Calculated properties

According to DFT-HSE06, the V<sub>P</sub> (q = 0) defect in PBr<sub>5</sub> (Pbcm) (48-atom cell, Br-rich) (remark: doubtful: it includes the strain energy of another functional's geometry) has a defect formation enthalpy ΔH<sub>f</sub> of 0.52 eV. According to DFT-PBEsol, a (010) slab of Sc<sub>5</sub>SeS<sub>5</sub> (P-1) (5.5 Å film) has a γ<sub>surf</sub> of 1.67 J/m^2. At the DFT-r2SCAN level, Pd<sub>3</sub>MgP (P2<sub>1</sub>/m) shows an E<sub>form</sub> of -0.59 eV atom⁻¹. According to rVV10, a 2D sheet of TaZrTiSe<sub>6</sub> (R3) (1 layer) (remark: doubtful) has a DOS within ~0.2 eV of E<sub>F</sub> of 0.491 states/eV per atom. At the r2SCAN+SOC level, Si<sub>3</sub>CSn<sub>2</sub> (Cm) shows an E<sub>form</sub> of 0.27 eV atom⁻¹. At the r2SCAN+SOC level, the (110) surface of La8Ag2Al (C2/m) (14.8 Å film) shows a work function φ of 2.72 eV. At the DFT-PBEsol level, a (001)-oriented slab of Ni<sub>2</sub>Mo (about 8 Å thick ({0001} on the underlying hexagonal axes)) shows a DOS within ~0.2 eV of E<sub>F</sub> of 0.938 states/eV per atom. According to DFT-PBEsol, RhSmSi<sub>3</sub> (I4mm) has a DOS within ~0.4 eV of E<sub>F</sub> of 1.681 states/eV per atom and a degree of spin polarisation around E<sub>F</sub> of 82.20 %. According to DFT-HSE06, Co<sub>4</sub>Nb<sub>2</sub>VHf<sub>5</sub> (I4/mmm) has a calculated bandgap energy of 0.00 eV. According to HISS+SOC, the (100) surface of CdHg2SeTe2 (Imm2) (6.8 Å film) has a calculated E<sub>g</sub>^dir of 1.536 eV. At the DFT-r2SCAN level, Si substituting for Al in ScAl2N3 (I-4m2) (1 in 10) (remark: doubtful) shows a total spin moment per cell of 0.404 μ_B and a largest local magnetic moment (spin contribution) of 0.025 μ_B. At the DFT-PBEsol level, a (001) slab of NbSi (P2<sub>1</sub>3) (7.5 Å film) shows a calculated bandgap energy of 0.00 eV. At the DFT-PBEsol level, FeVTa (P4/nbm) shows a V/N of 13.9 Å3/atom. According to DFT-PBEsol, ordered Mg<sub>0.75</sub>Cd<sub>0.25</sub>Se (P-43m) has a V/N of 26.6 Å3/atom. At the DFT-r2SCAN level, a (001) slab of In<sub>2</sub>Ag<sub>4</sub>Au<sub>3</sub> (C2/m) (8.2 Å film) shows an average distance from each atom to its closest neighbor of 2.769 Å, a geometric slab thickness excluding atomic radii of 6.717 Å and a separation of the closest pair of atoms of 2.717 Å. At the DFT-PBEsol level, the Hf<sub>Ta</sub> defect in AlTa<sub>2</sub>C MAX phase (1 in 16) shows a DOS within ~0.4 eV of E<sub>F</sub> of 0.309 states/eV per atom. According to DFT-r2SCAN, a 2D sheet of MoSeTe (Pnnm) (1 layer) has an electron affinity of 3.69 eV. According to DFT-PBEsol, the V<sub>Sb</sub> (q = 0) defect (8-fold site) in ZnSrSb<sub>2</sub> (P4/nmm) (32-atom cell) has a DOS within ~0.4 eV of E<sub>F</sub> of 0.271 states/eV per atom. At the DFT-PBEsol level, the Ag<sub>i</sub> (q = 0) defect in SnAuAgBaSe<sub>4</sub> (C2) (32-atom cell, from the pure elements) shows a defect formation enthalpy ΔH<sub>f</sub> of 1.09 eV. At the DFT-HSE06 level, the B<sub>Rh</sub> (q = 0) defect in Rh<sub>3</sub>MgB (Pm-3m) (35-atom cell) shows a DOS within ~0.4 eV of E<sub>F</sub> of 0.477 states/eV per atom. According to DFT (LDA), a (010) slab of ordered HfZr<sub>0.5</sub>Ti<sub>0.5</sub>N (Amm2) (3.7 Å film) (remark: doubtful: it includes the strain energy of another functional's geometry) has a γ<sub>surf</sub> of 2.67 J/m^2. At the HISS level, a (001) slab of GaPt<sub>3</sub>Fe (C2/c) (8.7 Å film) shows a calculated bandgap energy of 0.00 eV. At the DFT-r2SCAN level, the (100) surface of TaNb2C3 (P4/nmm) (9.4 Å film) shows a work function φ of 3.78 eV. At the DFT-HSE06 level, a (11-20) slab of ordered Ga<sub>0.2</sub>Al<sub>0.8</sub>As<sub>0.2</sub>Sb<sub>0.8</sub> (R3m) (4.3 Å film) shows an E<sub>vac</sub> − E<sub>VBM</sub> of 5.62 eV.